## amorphous HfO<sub>2</sub> with 6.7 OH groups/nm², surface O atom (bonded to 2 H and Hf; donating an H bond to O; 1.2 Å below the adsorbate-free surface's top heavy atom) beside reacted GeCl4 (split into Cl3Ge (on O) and Cl (on Hf)), coverage 0.84 per nm²
r2SCAN ΔSCF on r2SCAN+rVV10 geometries results
remark: its lab check passed, but had no case like this; one small patch, and a learned potential made the glass; other products may be lower
O 1s core ionization energy (relative to the vacuum level of the surface with no adsorbate, calibrated using one experimental peak): 538.10 eV
ΔE<sub>B</sub>(O 1s) relative to the substrate line: 3.75 eV
O 1s initial-state shift vs. the substrate line: 2.09 eV
final-state contribution to the O 1s core-level shift relative to the substrate peak: 1.66 eV

## OH-terminated α-cristobalite SiO<sub>2</sub>(101) bearing 4.9 single Si–OH groups per square nanometer, surface O atom (bonded to Si, and to Sb of the adsorbate; 0.4 Å below the adsorbate-free surface's top heavy atom) beside the adsorbed product of the step O-SbI2* + H2O → O-SbI(OH)* + HI (earlier: SbI3 binds at O-H and loses I as HI), coverage 0.61 per nm²
HSE06 ΔSCF on r2SCAN+rVV10 geometries results
remark: its lab check passed, but had no case like this; the product may have lower forms; less sure, as electrons probably drifted into a level that the hole pulls down
O 1s core ionization energy (relative to the vacuum level of the surface with no adsorbate, calibrated using one experimental peak): 537.31 eV
ΔE<sub>B</sub>(O 1s) relative to the substrate line: -0.64 eV